DFT results

At the r2SCAN level, Pd<sub>2</sub>Lu<sub>5</sub>Sb (I4/mcm, No. 140) shows a DOS at E<sub>F</sub> with SOC of 0.44 per eV per atom.